Simulation summary

r²SCAN on r²SCAN+rVV10 geometries run on freestanding ZrO2 membrane with (100) faces and 6 cation layers, derived from the polar oIII polymorph (Pca2_1), polar axis c, 1×2 cell, bare, doped with 1 Si for Zr per 51 Å² cell, dopants in the middle layers (remark: not checked against measurements; includes the doped film's leaving its phase) finished: solution energy with α-cristobalite consumed and monoclinic ZrO2 released = 0.263 eV per Si, magnitude of the doping-induced change in the vacuum-level step = 0.03 eV
r²SCAN on r²SCAN+rVV10 geometries run on unsupported 6-cation-layer HfO2 (101) slab cleaved from the tetragonal P42/nmc phase, indexed on a 3.6 × 3.6 × 5.2 Å cell, bare, doped with 1 Si for Hf per 45 Å² cell, dopants in the second cation layer (remark: not checked against measurements) finished: solution energy with α-cristobalite consumed and monoclinic HfO2 released = 0.747 eV per Si, doping-induced change in the vacuum level difference (dopant-side surface minus opposite surface) = 0.18 eV
r²SCAN on r²SCAN+rVV10 geometries run on isolated slab with 6 metal-atom layers built from bulk P21/c Hf0.5Zr0.5O2 in the (-111) orientation, Hf and Zr in alternate planes, bare, doped with 1 Si for Hf per 44 Å² cell, dopants in the outermost cation layer (remark: not checked against measurements) finished: solution energy with α-cristobalite consumed and monoclinic HfO2 released = 1.040 eV per Si, doping-induced change in the vacuum level difference (dopant-side surface minus opposite surface) = 0.73 eV